Simulation summary

* bare TiN(100) versus amorphous SiO2 with 4.1 OH per nm², initial uptake of tricarbonyl(trimethylenemethane)ruthenium after the inhibitor benzenethiol (100 Pa; a layer with a one-molecule gap in each cell wherever it stays), precursor at 10 Pa: transition-state theory on rev-vdW-DF2//r2SCAN+rVV10 (no better than guessing on published processes) (remark: this method missed its lab check on sticking probabilities; first steps on ideal surfaces, not a film's selectivity; one patch of a glass that a learned potential made; the reference surface relaxed to a lower form; the slab has a lower form; this approach missed its lab check on selectivity; uptake on TiN(100) is rough) log10 of the uptake rate on TiN(100) over that on SiO2 at 150 °C -4.8